AM05 predicts that Coᵢ⁰ in skutterudite cobalt triarsenide (supercell of 32 atoms, under cobalt-rich conditions) (remark: doubtful: it includes the strain energy of another functional's geometry) has a defect formation energy of 1.31 eV.
DFT-r2SCAN predicts that Wᵢ⁰ in hexagonal NbS₄W (space group P-6m2) (24-atom host supercell, chemical potentials taken from the elemental phases) (remark: doubtful: it includes the strain energy of another functional's geometry) has a defect formation energy of 0.55 eV.
MACE-MPA-0 (machine-learned potential) predicts that v_O⁰ (site 2 of 2) in rhombohedral Li₂NbO₆Ta (space group R3) (40-atom host supercell, chemical potentials taken from the elemental phases) has a defect formation energy of 5.07 eV.
DFT-PBE predicts that v_Al⁰ in magnesium aluminum oxide spinel (space group Fd-3m) (28-atom host supercell, chemical potentials taken from the elemental phases) has a defect formation energy of 11.64 eV.
DFT-r2SCAN gives v_As⁰ (site 6 of 6) in monoclinic ordered Ga₀.₅Al₀.₅As (space group Cm) (36-atom host supercell, chemical potentials taken from the elemental phases) a defect formation energy of 3.80 eV.
MACE-MPA-0 (machine-learned potential) gives Te_Se⁰ (6-fold site) in a sheet of ordered Sc₂Se₁.₅Te₁.₅ (20-atom host supercell, chemical potentials taken from the elemental phases) a defect formation energy of 0.81 eV.
PET-OMat-S+D3(BJ) (machine-learned potential) gives Hᵢ⁰ in trigonal Hf₃SSe₅ (space group P3m1) (36-atom host supercell, chemical potentials taken from the elemental phases) a defect formation energy of 0.71 eV.
rev-vdW-DF2 predicts that Oᵢ⁰ in hexagonal graphite (carbon) (36-atom host supercell, chemical potentials taken from the elemental phases) has a defect formation energy of 2.27 eV.
DFT-PBEsol predicts that Oᵢ⁰ in triclinic Ge₅Si₂ (space group P-1) (supercell of 28 atoms, under germanium-rich conditions) has a defect formation energy of -2.09 eV.
DFT-r2SCAN gives v_C⁰ (site 3 of 4) in trigonal C₄MoSi₃ (space group P3m1) (32-atom host supercell, chemical potentials taken from the elemental phases) a defect formation energy of 1.96 eV.
PET-OMat-S (machine-learned potential) gives Siᵢ⁰ in tetragonal dipalladium silicide (space group I4/mmm) ((001) biaxial strain ε = +1.5%, 24-atom cell, Si-rich limit) a defect formation energy of 1.42 eV.
DFT-PBEsol predicts that Oᵢ⁰ in monoclinic ordered Zr₀.₂₅Ti₀.₇₅O₂ (space group Pm) (24-atom host supercell, chemical potentials taken from the elemental phases) has a defect formation energy of 0.62 eV.
DFT-r2SCAN predicts that a neutral Bi vacancy (site 3 of 3) in nevskite (BiSe) (space group P-3m1) (36-atom cell, Se-rich) (remark: doubtful: it includes the strain energy of another functional's geometry) has a defect formation energy of 1.57 eV.
DFT-PBEsol gives v_Ca⁰ in orthorhombic AsCaISr (space group Pmm2) (32-atom host supercell, chemical potentials taken from the elemental phases) (remark: doubtful: the cell isn't fully relaxed) a defect formation energy of 1.98 eV.
PET-MAD-S 1.6 (machine-learned potential) predicts that v_Sn⁰ in tetragonal Au₄KSn₂ (space group I4/mcm) (28-atom host supercell, chemical potentials taken from the elemental phases) has a defect formation energy of 1.30 eV.
DFT-PBE gives v_Na⁰ in monoclinic LiNa₂O₆Rh₃ (space group C2/m) (36-atom host supercell, chemical potentials taken from the elemental phases) a defect formation energy of 1.86 eV.